Calculated properties

PBEsol predicts that NiCu3Al4 (Cmmm, no. 65) has a density of states within about 0.4 eV of the Fermi level of 0.209 states/eV per atom.
optPBE-vdW gives Sr2Cu4AlGe3 (P-4m2, no. 115) a density of states within about 0.4 eV of the Fermi level of 0.424 states/eV per atom.
rev-vdW-DF2 predicts that Hf4Nb2C3N3 (P2/m, no. 10) has a density of states within about 0.4 eV of the Fermi level of 0.279 states/eV per atom.
optB88-vdW gives a substitutional Zr impurity at the Hf site (Zr_Hf) in ordered Hf0.5Ti0.5Al (P4/mmm, no. 123) (sublattice concentration 1/8) a density of states within about 0.4 eV of the Fermi level of 0.803 states/eV per atom.
r²SCAN predicts that a neutral Pt antisite on the Pd site (Pt_Pd) (site 2 of 2) in Ba8Pt2Pd3 (C2/m, no. 12) (26-atom supercell) has a density of states within about 0.4 eV of the Fermi level of 0.523 states/eV per atom.
PBEsol predicts that a neutral Al antisite on the Pt site (Al_Pt) in Sr3Pt4Al4 (I-42m, no. 121) (33-atom supercell) has a density of states within about 0.4 eV of the Fermi level of 0.455 states/eV per atom.
r2SCAN+SOC gives a neutral Y antisite on the La site (Y_La) in LaYAsSb (R3m, no. 160) (28-atom supercell) a density of states within about 0.4 eV of the Fermi level of 0.121 states/eV per atom.
r²SCAN gives BaTi4O6 (P4/mmm, no. 123) a density of states within about 0.4 eV of the Fermi level of 0.433 states/eV per atom.
rMS-RPBEl gives ScPd6Sb (P4/mmm, no. 123) a density of states within about 0.4 eV of the Fermi level of 0.430 states/eV per atom.
r²SCAN predicts that a substitutional Ga impurity at the Ge site (Ga_Ge) in Pd7Ge (Fm-3m, no. 225) (sublattice concentration 1/4) has a density of states within about 0.4 eV of the Fermi level of 1.100 states/eV per atom.
PBEsol gives a neutral Te antisite on the Sc site (Te_Sc) (site 2 of 2) in Sc3Te4 (Cmmm, no. 65) (28-atom supercell) a density of states within about 0.4 eV of the Fermi level of 0.242 states/eV per atom.
AM05 gives a substitutional Mg impurity at the Ag site (Mg_Ag) in AgCu5Zn4 (P4/mmm, no. 123) (sublattice concentration 1/4) a density of states within about 0.4 eV of the Fermi level of 0.245 states/eV per atom.
BEEF-vdW gives Rb2LiCdF6 (Fm-3m, no. 225) a density of states within about 0.4 eV of the Fermi level of 0.649 states/eV per atom.
LDA predicts that Ir3Zn2 (R-3m, no. 166) has a density of states within about 0.4 eV of the Fermi level of 0.708 states/eV per atom.
HISS predicts that Ba2RuZnN (P4/mmm) has a density of states within about 0.4 eV of the Fermi level of 0.471 states/eV per atom.
PBEsol predicts that the neutral Zn vacancy (V_Zn) (8-fold site) in Sr3Zn8Ga3 (P-1, no. 2) (28-atom supercell) has a density of states within about 0.4 eV of the Fermi level of 0.441 states/eV per atom.
LDA predicts that Ti3Ni (Pm-3n) has a density of states within about 0.4 eV of the Fermi level of 1.349 states/eV per atom.
EV93 predicts that a substitutional Ga impurity at the Fe site (Ga_Fe) (next to 9 Ni and 3 Pd) in Fe3CoPd2Ni6 (Pm, no. 6) (sublattice concentration 1/6) has a density of states within about 0.4 eV of the Fermi level of 0.737 states/eV per atom, a spin polarisation near the Fermi level of -53.04 %, a net spin moment of the cell of 26.43 μB and a largest spin moment on one atom of 3.017 μB.
r2SCAN+D3(BJ)-ATM+SOC predicts that a substitutional Hf impurity at the Ta site (Hf_Ta) in Ta2Mo9 (P-1, no. 2) (sublattice concentration 1/6) has a density of states within about 0.4 eV of the Fermi level of 0.471 states/eV per atom.
HSE06 predicts that a substitutional Fe impurity at the Ni site (Fe_Ni) in Co6PtNi2Al3 (P-1, no. 2) (sublattice concentration 1/4) has a density of states within about 0.4 eV of the Fermi level of 0.279 states/eV per atom, a spin polarisation near the Fermi level of -10.81 %, a net spin moment of the cell of 26.15 μB and a largest spin moment on one atom of 3.268 μB.
r²SCAN gives Cu8AgPd5In6Sn4 (Pm, no. 6) a density of states within about 0.4 eV of the Fermi level of 0.358 states/eV per atom.
PBEsol predicts that a neutral La self-interstitial (La_i) in BaCa2LaCu (P4/mmm, no. 123) (30-atom supercell) has a density of states within about 0.4 eV of the Fermi level of 1.278 states/eV per atom.
PBEsol predicts that a substitutional Li impurity at the Fe site (Li_Fe) (next to 8 Fe) in triiron aluminide (Fm-3m, no. 225) (sublattice concentration 1/24) has a density of states within about 0.4 eV of the Fermi level of 1.001 states/eV per atom, a spin polarisation near the Fermi level of -30.57 %, a net spin moment of the cell of 44.22 μB and a largest spin moment on one atom of 2.377 μB.
r2SCAN+SOC gives TaSnS2Se2 (P-1) a density of states within about 0.4 eV of the Fermi level of 0.315 states/eV per atom.